Simulation summary

formula, symmetry, case, method, remark, result
(010) β-Ga2O3 hydroxylated to 5.8 bridging and 5.8 terminal OH/nm², -, "surface O atom (bonded to 2 Ga, and to Al of the adsorbate; 1.8 Å below the adsorbate-free surface's top heavy atom) beside the adsorbed product of the step O-H* + AlCl3 → O-AlCl2* + HCl, surface concentration Γ = 0.73 nm⁻²", HSE06 ΔSCF on r²SCAN+rVV10 geometries, "its lab check passed, but had no case like this; the product may have lower forms", "E_B(O 1s) (adsorbate-free surface E_vac = 0, calibrated to one experimental line) 535.74 eV; O 1s chemical shift referenced to the substrate's own O 1s line -0.02 eV"
amorphous In-Ga oxide (In:Ga = 1:5), -, "In atom (bonded to 6 O; 3.46 Å from the defect) at interstitial H (charge -1; as H on metal; nearest metals Ga at 1.5 Å, Ga at 2.2 Å, Ga at 2.6 Å, Ga at 3.2 Å and Ga at 3.3 Å)", HSE06 on r²SCAN geometries, "such values missed their lab check, which had only other elements; a learned potential made the glass; usually not the lowest form at this charge", C_Q(¹¹⁵In) 251 MHz
Al3 N4 Y1, Cm, "K incorporated on the Al sublattice, ordered alloy, Wyckoff position 2a, coordinated by 4 N at an average distance of 1.95 Å, chemical potentials referenced to the elemental phases", rev-vdW-DF2 with HSE06 band edges, not checked against measurements, formation energy (E_F = E_g/2) 5.75 eV; favoured charge state with the Fermi energy at the middle of the band gap -2 e
zinc-blende GaP, F-43m, "Ga on P's site, charge +1, spin 3/2, about Td symmetry, nucleus: P with 4 Ga at 2.35 to 2.36 Å, 7.72 Å from the atom with the most spin, mean of 12 alike", DD-PBE0 on HSE06 geometries, the ground state is unsure, net spin within the atom's Voronoi cell 0.017 electrons